Relaxed structures from a DFT study of the aqueous cleavage of the Si-N bond of Si(NHSiH3)2(OH)-NHSiH3 (a cluster model of silicon nitride) by OH⁻; 3 further explicit waters

They can include metastable forms and fragments. Learned potentials proposed many of the starting structures.

An intermediate (20 H, 3 N, 5 O and 4 Si atoms, charge -1, singlet), relaxed in B3LYP-D4 in a continuum of water:
32
pbc="F F F"
O 1.431 -1.919 1.085
Si 0.944 -0.567 0.182
N -0.872 -0.962 1.052
Si -1.446 -2.649 1.021
N 0.912 0.992 0.949
Si 1.996 2.278 0.584
N 0.212 -0.794 -1.391
Si 1.074 -1.148 -2.846
O 2.495 -0.303 -0.582
O -1.722 2.121 2.362
O -1.213 1.881 -1.786
O -2.643 0.999 0.22
H 2.323 -2.233 0.884
H -0.763 -0.688 2.035
H -0.994 -3.317 -0.216
H -0.95 -3.354 2.221
H -2.93 -2.636 1.043
H 0.092 1.28 1.486
H 3.398 2.021 1.011
H 2.044 2.665 -0.852
H 1.521 3.471 1.34
H -0.785 -0.99 -1.445
H 1.824 0.008 -3.397
H 0.046 -1.524 -3.858
H 2.017 -2.292 -2.738
H 3.282 -0.442 -0.039
H -1.834 1.579 -1.045
H -1.583 3.055 2.153
H -0.537 1.179 -1.779
H -1.6 -0.289 0.678
H -3.597 0.857 0.148
H -2.144 1.719 1.522
